crystal & case & method & remark & result \\
\hline
gallium monoarsenide & P in an interstitial position (P$_{\mathrm{i}}$), defect charge of +1 & PBEsol & from a small supercell, whose images affect the defect strongly & distance between P and its nearest Ga neighbour 2.26 angstrom; P–Ga stretching force constant for the nearest Ga atom 10.8 eV/Å²; nearest-neighbor P–As distance (2 As atoms) 2.34 angstrom; k$_{stretch}$(P–As) for the 2 nearest As atoms 7.4 eV/Å²; P–Ga distance (2nd to 3rd nearest Ga atoms) 2.94 angstrom; radial force constant k$_r$ between P and each of the 2nd to 3rd closest neighbouring Ga atoms 1.1 eV/Å² \\
alpha-gallia & substitutional P impurity at the O site (PO), defect charge of -1 & HSE06 & - & nearest-neighbor P–Ga distance (2 Ga atoms) 2.15 angstrom; k$_{stretch}$(P–Ga) for the 2 nearest Ga atoms 16.1 eV/Å²; P–Ga distance (3rd to 4th nearest Ga atoms) 2.21 angstrom; radial force constant per pair for the 3rd to 4th shortest P–Ga distances 12.7 eV/Å² \\
gallium monophosphide & - & HSE06 & - & nearest-neighbor P–Ga distance (4 Ga atoms) 2.37 angstrom; k$_{stretch}$(P–Ga) for the 4 nearest Ga atoms 6.7 eV/Å² \\